When K2Zr(BO3)2 (space group R-3m) (at 600 K) is calculated with r2SCAN, the frequency below which heat is carried (50%) is 78 cm-1 and the frequency below which heat is carried (90%) is 265 cm-1.
When Ba7Cr(BO3)6 (space group P-1) (at 300 K) is calculated with r2SCAN+U, the frequency below which heat is carried (50%) is 42 cm-1 and the frequency below which heat is carried (90%) is 126 cm-1.
We ran r2SCAN+rVV10 on MoTeS (space group R3m, rhombohedral) (at T = 300 K) and found that its frequency below which heat is carried (50%) is 69 cm-1 and its frequency below which heat is carried (90%) is 115 cm-1.
When palladium phosphide sulfide (PdPS) (space group Pbcn, orthorhombic) (at T = 600 K) is calculated with r2SCAN+rVV10, the frequency below which heat is carried (50%) is 54 cm-1 and the frequency below which heat is carried (90%) is 126 cm-1.
We ran r2SCAN on La2N2S (space group C2/c, monoclinic) (at T = 600 K) and found that its frequency below which heat is carried (50%) is 52 cm-1 and its frequency below which heat is carried (90%) is 236 cm-1.
When BiFe(BO3)2 (space group R-3, rhombohedral) (at T = 300 K) is calculated with r2SCAN+U, the frequency below which heat is carried (50%) is 59 cm-1 and the frequency below which heat is carried (90%) is 235 cm-1.
We ran r2SCAN+U on YCo3O6 (space group C2/m) (at 600 K) and found that its frequency below which heat is carried (50%) is 179 cm-1 and its frequency below which heat is carried (90%) is 349 cm-1.
When hafnium oxide (HfO2) (space group Pmn21, orthorhombic) (at T = 300 K) is calculated with r2SCAN, the frequency below which heat is carried (50%) is 70 cm-1 and the frequency below which heat is carried (90%) is 290 cm-1.
We ran r2SCAN on MgSn2O5 (space group Cmcm) (at 600 K) and found that its frequency below which heat is carried (50%) is 60 cm-1 and its frequency below which heat is carried (90%) is 217 cm-1.
We ran r2SCAN+rVV10 on CeBiOS2 (space group P4/nmm) (at 300 K) and found that its frequency below which heat is carried (50%) is 88 cm-1 and its frequency below which heat is carried (90%) is 332 cm-1.
We ran r2SCAN on Sr2SnN2 (space group Cmce) (at 600 K) and found that its frequency below which heat is carried (50%) is 48 cm-1 and its frequency below which heat is carried (90%) is 131 cm-1.
We ran r2SCAN+U on TlFe3(SO4)2(OH)6 (space group R-3m, rhombohedral) (at T = 300 K) and found that its frequency below which heat is carried (50%) is 46 cm-1 and its frequency below which heat is carried (90%) is 232 cm-1.
We ran r2SCAN on CaCuAs (space group P63/mmc, hexagonal) (at T = 300 K) and found that its frequency below which heat is carried (50%) is 72 cm-1 and its frequency below which heat is carried (90%) is 137 cm-1.
We ran r2SCAN on Er2SiO4Se (space group Pbcm, orthorhombic) (at T = 600 K) and found that its frequency below which heat is carried (50%) is 56 cm-1 and its frequency below which heat is carried (90%) is 337 cm-1.
We ran r2SCAN+U on BaCaVO(PO4)2 (space group P21/c) (at 300 K) and found that its frequency below which heat is carried (50%) is 51 cm-1 and its frequency below which heat is carried (90%) is 272 cm-1.
When Ba3SrRhO6 (space group R-3c, rhombohedral) (at T = 600 K) is calculated with r2SCAN, the frequency below which heat is carried (50%) is 55 cm-1 and the frequency below which heat is carried (90%) is 164 cm-1.
When KCaBe2(BO3)2F (space group P-31c, trigonal) (at T = 600 K) is calculated with r2SCAN, the frequency below which heat is carried (50%) is 104 cm-1 and the frequency below which heat is carried (90%) is 626 cm-1.
We ran r2SCAN on calcium magnesium pyrophosphate (CaMgP2O7) (space group P-1, triclinic) (at T = 600 K) and found that its frequency below which heat is carried (50%) is 85 cm-1 and its frequency below which heat is carried (90%) is 568 cm-1.
When B19 MoPt (at T = 600 K) is calculated with r2SCAN, the frequency below which heat is carried (50%) is 112 cm-1 and the frequency below which heat is carried (90%) is 184 cm-1.
When CuSb3(PO4)6 (space group R3, rhombohedral) (at T = 300 K) is calculated with r2SCAN, the frequency below which heat is carried (50%) is 58 cm-1 and the frequency below which heat is carried (90%) is 209 cm-1.
We ran r2SCAN on BaYAgS3 (space group Cmcm, orthorhombic) (at T = 600 K) and found that its frequency below which heat is carried (50%) is 45 cm-1 and its frequency below which heat is carried (90%) is 140 cm-1.
We ran r2SCAN+rVV10 on K2Sc2SnS6 (space group C2/m, monoclinic) (at T = 300 K) and found that its frequency below which heat is carried (50%) is 51 cm-1 and its frequency below which heat is carried (90%) is 181 cm-1.
When SrV4O9 (space group P4/n) (at 600 K) is calculated with r2SCAN+U, the frequency below which heat is carried (50%) is 60 cm-1 and the frequency below which heat is carried (90%) is 357 cm-1.
We ran r2SCAN+rVV10 on ordered MgTe0.5S0.5 (space group I-42d, tetragonal) (at T = 300 K) and found that its frequency below which heat is carried (50%) is 36 cm-1 and its frequency below which heat is carried (90%) is 86 cm-1.